Task: estimate the ωB97X-D3(BJ) result for the TS of the oxidative addition RhCl(CO)(g) + Cl2(g) → RhCl3(CO)(g) (singlet path) (remark: spin-contaminated).
Answer: breaking Cl–Cl bond length 2.67 Å, Mayer BO (Cl-Cl, breaking) 0.29, shorter forming Rh-Cl bond length 2.24 Å, Mayer bond index of the shorter forming Rh–Cl bond 0.88, length of the longer forming Rh–Cl bond 3.45 Å and Rh–Cl Mayer BO, longer forming bond 0.08

Task: estimate the PBEsol on HSE06 geometries result for the oxygen vacancy complexed with nitrogen substituting for oxygen in rock-salt magnesium monoxide (charge +2, spin 1/2, about C2 symmetry, nucleus: O with 6 Mg at 2.09 to 2.12 Å, 3.02 Å from the atom with the most spin, mean of 2 alike).
Answer: ¹⁷O A_iso -2.09 MHz, ¹⁷O anisotropic HFCC A_aniso (A∥ = A_iso + 2A_aniso) -4.59 MHz, ¹⁷O nuclear quadrupole coupling e²Qq/h -0.38 MHz and net unpaired spin inside the atomic Voronoi polyhedron 0.027 electrons

Q: What does TASK on r2SCAN geometries give for GaAs (F-43m) with Ca on 3.12% of the Ga sites (6.9×10²⁰ cm⁻³) (periodic array of neutral dopants, at the undoped r2SCAN lattice, no spin-orbit coupling) (remark: not checked against measurements)?
A: The no. of itinerant holes per dopant atom is 1.

Task: estimate the LAK on r2SCAN geometries result for an In atom (bonded to 4 O; 3.02 Å from the defect) at interstitial H (charge +1; as a hydroxyl; nearest metals Zn at 2.6 Å, In at 2.7 Å, In at 3.0 Å, In at 3.0 Å and In at 3.0 Å) in a-In–Ga–Zn–O with cation ratio In:Ga:Zn = 2:1:1 (remark: such values missed their lab check, which had only other elements; a learned potential made the glass; includes a lasting rearrangement of the glass).
Answer: C_Q (e²qQ/h) of ¹¹⁵In 243 MHz

Task: estimate the ωB97M-V with measured sublimation enthalpies and rev-vdW-DF2's formation energy of the solid result for the reaction 5 Ti(N(CH3)2)2Cl2(g) + 13 SiH3CH3(g) → Ti5Si3(s) + 10 CH3NCH2(g) + 10 SiH3Cl(g) + 3 H2(g) + 13 CH4(g) (remark: this method missed its lab check).
Answer: reaction enthalpy at 298 K 8.40 eV

Task: estimate the binary-encounter-Bethe (BEB) theory on G0W0 levels//ωB97X-D3(BJ) result for gaseous SiMe2I (name: iododimethylsilicon) (remark: not checked against measurements).
Answer: Maxwellian-averaged ionization rate coefficient at an electron temperature of 2 eV 8.4e-16 m³/s, Maxwellian-averaged ionization rate coefficient at an electron temperature of 3 eV 5.5e-15 m³/s, Maxwellian-averaged ionization rate coefficient at an electron temperature of 5 eV 3e-14 m³/s and Maxwellian-averaged ionization rate coefficient at an electron temperature of 10 eV 1.3e-13 m³/s

Task: estimate the LAK on r2SCAN geometries result for a Ga atom (with a share of the trapped electrons; neighbours O at 1.92, 1.93 and 1.94 Å; nearest metal Zn at 2.49 Å; 1.62 Å from the defect) at an O vacancy holding one H (charge -1; as H on metal; the missing O was bonded to 1 Ga and 2 Zn; nearest metals Ga at 1.6 Å, Zn at 1.7 Å, Zn at 2.3 Å, Zn at 3.1 Å and Zn at 3.2 Å) in a-In–Ga–Zn–O with cation ratio In:Ga:Zn = 1:1:4 (remark: such values missed their lab check; a learned potential made the glass; metals trap two of the electrons, and in HSE06 such forms are almost never as stable as charge +1).
Answer: gallium-71 quadrupolar coupling C_Q -25.1 MHz and quadrupole asymmetry parameter η 0.32

Q: What does optB88-vdW//rev-vdW-DF2 give for Zn(C2H5)2 adsorbed on Ru(0001) precovered with 9.8 O per nm² (1.02 nm² cell) (remark: the same calculation in rev-vdW-DF2 missed its lab check on clean surfaces; it may split as it lands)?
A: The adsorption energy E_ads (negative = bound) is -1.33 eV.